Formula  Space group  Functional  Result
CrRuO4  I41md  r2SCAN+U  resistivity–mean free path product along the worst axis 481 ×10⁻¹⁶ Ω m²; degree of transport spin polarisation 100 %
V4MoAl  P4/mmm  DFT-r2SCAN  g(E_F) 0.50 per eV per atom